Calculated properties

Formula; Symmetry; System; Theory; Remark; Result
V2O4F; Cc; -; r²SCAN+U; -; "F_vib including zero-point energy at 50 K 73 meV atom⁻¹; F_vib including zero-point energy at 100 K 72 meV atom⁻¹; F_vib including zero-point energy at 200 K 62 meV atom⁻¹; F_vib including zero-point energy at 298 K 45 meV atom⁻¹; F_vib including zero-point energy at 600 K -41 meV atom⁻¹; F_vib including zero-point energy at 1000 K -210 meV atom⁻¹"
GaCr3VSe8; R3m; -; DFT-r2SCAN; "has imaginary modes; without LO-TO splitting"; highest phonon wavenumber at q = 0 (without LO–TO splitting) 290 cm-1
Ba2CaGa2P4; C2/m; electrons; r²SCAN with spin–orbit coupling; The undoped crystal's own electrons and holes change the coefficient by 10 μV/K or more up to 10¹⁸ per cm³ at 600 K and up to 10¹⁹ at 900 K, and the second set's often at heavier doping and lower temperature too. Those values hang on the gap, and on giving electrons and holes the same relaxation time. r2SCAN usually makes a gap too narrow. HSE06 gives these bands a gap of 0.86 eV; "300 K Seebeck coefficient when doped to 1e+18 carriers per cubic centimeter -433 μV/K; 300 K Seebeck coefficient when doped to 1e+19 carriers per cubic centimeter -245 μV/K; 300 K Seebeck coefficient when doped to 1e+20 carriers per cubic centimeter -114 μV/K; 300 K Seebeck coefficient when doped to 1e+21 carriers per cubic centimeter -14 μV/K"
luzonite Ga3AlAs4; -; mobile holes (h⁺); PBEsol on HSE06 bands with spin–orbit coupling; -; "carrier drift mobility (300 K) 340 cm²/(V s); density-of-states-weighted mobility at 300 K 190 cm²/(V s); diffusivity D (T = 300 K) 8.8 cm²/s; momentum relaxation time at 300 K 87 fs; acoustic phonon contribution to resistivity (to the nearest 5%) 20; conductivity effective mass m*c at T = 300 K 0.44 m₀"
SrRuO4; I4_1/a; at 300 K; DFT-r2SCAN; -; "lattice contribution to the thermal conductivity 1.8 W m⁻¹ K⁻¹; lattice thermal conductivity without isotope scattering 1.8 W m⁻¹ K⁻¹; lattice thermal conductivity of a polycrystal with 100 nm grains 1.6 W m⁻¹ K⁻¹; thermal diffusivity α (lattice only) 0.80 mm²/s; ρc_v 2.25 MJ/(m³ K); heat-capacity-weighted phonon–phonon linewidth in per cent of frequency 4.5"
Ag2FeScO4; P-3m1; at 600 K; r²SCAN+U; -; "lattice contribution to the thermal conductivity parallel to a 7.9 W m⁻¹ K⁻¹; LTC along the b-axis 7.9 W m⁻¹ K⁻¹; lattice thermal conductivity along [001] 10 W m⁻¹ K⁻¹"
Ag2HfF6; P-62m; -; DFT-r2SCAN; -; "F_vib including zero-point energy at 50 K 44 meV atom⁻¹; F_vib including zero-point energy at 100 K 41 meV atom⁻¹; F_vib including zero-point energy at 200 K 25 meV atom⁻¹; F_vib including zero-point energy at 298 K 0.0 meV atom⁻¹; F_vib including zero-point energy at 600 K -117 meV atom⁻¹; F_vib including zero-point energy at 1000 K -329 meV atom⁻¹"
Sc3ZnO; Pm-3m; -; DFT-r2SCAN; -; electrical resistivity at 300 K 24.0 μΩ-cm